Computed values

HSE06+D3 gives SiBr4 (space group I-43m) (at 0.5 GPa) (remark: doubtful: two programs disagree under rev-vdW-DF2) a relative volume change of -11.19 %.
PET-OMat-S (machine-learned potential) predicts that 1T-TiTe2 (space group P-3m1) (remark: doubtful: it includes the strain energy of another functional's geometry) has an enthalpy of formation of -0.70 eV atom⁻¹. When it is measured, the formation enthalpy is -50.9 kcal/mol.
AM05 predicts that Ag4Ge2S4TeSe (space group Cm) (+2% biaxial strain in the (001) plane, other dimensions held) has a harmonic average of the effective mass of holes over crystal directions of 0.188 m0.
DFT-r2SCAN gives HPC-Bi₂O₃ an electron effective mass m* of 0.42 m0.
PET-OMat-S (machine-learned potential) gives Rb₂SnCl₄ (space group C2/m) (remark: doubtful: it relaxed to a cell whose proportions differ from the given one's by over 8%) an enthalpy of formation of -1.72 eV atom⁻¹.
GAM gives AgC2N3 (space group Pnma) (remark: doubtful: it includes the strain energy of another functional's geometry) an enthalpy of formation of 0.33 eV atom⁻¹.
DFT-PBEsol predicts that tetrataenite (NiFe) has a density of states within about 0.2 eV of the Fermi energy of 0.645 states/eV per atom, an average Fermi velocity of 4.546 10⁵ m/s, a spin polarization ratio near the Fermi energy of -31.03 % and a maximum local spin moment of 2.534 Bohr magnetons. When Fe0.5Ni0.5 (alloy, Fm-3m) is measured, the ordered moment is 2.54 μB (single crystal, for Fe, 300 K, disordered, neutron scattering).
DFT-PBEsol gives AlIr2Cu21 (space group P2/m) a density of states within about 0.4 eV of the Fermi energy of 0.376 states/eV per atom.
DFT (LDA) gives Mo₃Ir₂NiSi₃ (space group P3m1) an enthalpy of formation of 0.00 eV atom⁻¹.
SevenNet-0 (machine-learned potential) gives Cs2BaCd2Se4 (space group C2/m) an enthalpy of formation of -1.19 eV atom⁻¹.
GW (G0W0 from r²SCAN) gives CClN (space group Pmmn) a theoretical band gap of 9.81 eV.
DFT-PBEsol predicts that FeTaNbO₆ (space group Cm) (uud state) has a total magnetic moment per atom of 0.15 Bohr magnetons per atom.
DFT-r2SCAN gives PtNiCu₃Al₅ (space group P4mm) (remark: doubtful) a G_H of 59.29 GPa, a modulus of elasticity (Hill average) of 157.7 GPa, an elastic stiffness c33 of 189.9 GPa, a Poisson's ratio from the Hill-averaged bulk and shear moduli of 0.330, a longitudinal sound speed in the polycrystalline material of 5.608 km s⁻¹ and an aggregate shear-wave velocity V_S of 2.826 km s⁻¹.
DFT-HSE06 predicts that BaCa₅O₆ (space group C2/m) has a theoretical direct band gap of 4.859 eV.
HSEsol gives PtZn₇Ni (space group Fmm2) (at the lattice parameters of PtZn₇Ag) a theoretical band gap of 0.00 eV.
PET-OMat-S (machine-learned potential) predicts that EuAgGa₃ (space group I4mm) (remark: not the ground state) has an enthalpy of formation of -0.40 eV atom⁻¹.